At the r2SCAN level, the (010) surface of Ti4W [P21/m] (4.6 Å film) shows a N(E) within ~0.2 eV of EF of 1.720 states/eV per atom.
According to TM, Zr3Ir2RhAl3 [P31m] has a N(E) within ~0.4 eV of EF of 0.581 states/eV per atom.